Computed values

According to PBEsol, GaCoGe (F$\bar{4}$3m) has a C$_{44}$ of 49.86 GPa, a Poisson's ratio (Voigt–Reuss–Hill average) of 0.355, a longitudinal sound speed in the polycrystalline material of 5.082 km/s, a v$_{t}$ (polycrystal) of 2.411 km/s and an elastic Debye temperature θ$_{D}$ of 331.8 K.
At the PET-OMAD-S (machine-learned potential) level, GaB$_{3}$Sb$_{2}$As$_{2}$ (Cm) (uniaxially strained by +1% along [010]) (remark: without LO-TO splitting) shows a highest optical phonon frequency at Γ of 626 cm-1.
According to rSCAN, TiTaNbRh (F-43m) (on the lattice of TiTaMoRh) (remark: doubtful) has a mean Fermi velocity ⟨v$_{F}$⟩ of 3.170 10⁵ m/s.
According to optB88-vdW, HfTe2 (P63mc) (remark: without LO-TO splitting) has a highest optical phonon frequency at Γ of 177 cm-1.